DFT results

Calculations on an O vacancy near the interface of HfO₂/SiO₂ on the Si(110) substrate (1.2 Å into the amorphous SiO2 from interface 1, the upper (110) face of Si against SiO2, at a site bonded to 2 Si) with HSE06 hybrid DFT (remark: one site in one model; one charge is only metastable; a charge may be bound only by the small cell; this method missed its lab check) yield an energy of the -1/-2 charge transition level above the valence-band maximum of silicon of 1.79 eV, a CTL (-1/-2) depth below the Si CBM of -0.67 eV, a trap energy ET − EV for the -1/-2 transition, with respect to the a-SiO₂ valence band of 5.37 eV, a trap depth below the conduction band of amorphous SiO₂, -1/-2 transition of 2.10 eV, a trap energy ET − EV for the -1/-2 transition, with respect to the a-HfO₂ valence band of 4.64 eV and a trap depth below the conduction band of amorphous HfO₂, -1/-2 transition of 0.91 eV.